Calculated properties

[r2SCAN] SrLaAlHfO6 (space group R3, No. 146): heat of formation = -3.6 eV per atom
[r2SCAN] Zr2CuGa3 (space group Cm, No. 8): theoretical density = 7.49 g/cm^3, formation energy ΔEcp relative to the most competing phases = -7 meV atom⁻¹, cohesive energy (E_coh) = 4.56 eV per atom, N(EF) = 0.33 per eV per atom